one-shot HSE06 on r2SCAN+rVV10 orbitals and geometries run on a free-standing (110) film of 6 cation layers cut from rutile (P42/mnm) TiO2, 2×1 cell, bare, doped with 1 Ta for Ti and 1 N for O per 38 Å² cell, dopants in the middle layers (remark: not checked against measurements) finished: solution energy (taking up monoclinic TaON and giving off rutile TiO2) = 0.639 eV per Ta
r2SCAN on r2SCAN+rVV10 geometries run on a free-standing (100) film of 6 cation layers cut from polar orthorhombic (Pca21) HfO2, polar axis c, 1×2 cell, bare, doped with 1 Ta for Hf and 1 N for O per 51 Å² cell, dopants in the middle layers (remark: not checked against measurements; the doped film is only metastable) finished: solution energy (taking up monoclinic TaON and giving off monoclinic HfO2) = 0.511 eV per Ta, magnitude of the change on doping in the vacuum-level step = 0.05 eV
PBEsol on r2SCAN+rVV10 geometries run on a free-standing (001) film of 6 cation layers cut from polar orthorhombic (Pca21) ZrO2, polar axis c, 1×2 cell, with 2 × (OH⁻ added on the positive face and H⁺ added on the negative face), doped with 1 Ta for Zr and 1 N for O per 53 Å² cell, dopants in the middle layers (remark: not checked against measurements) finished: solution energy (taking up monoclinic TaON and giving off monoclinic ZrO2) = 0.488 eV per Ta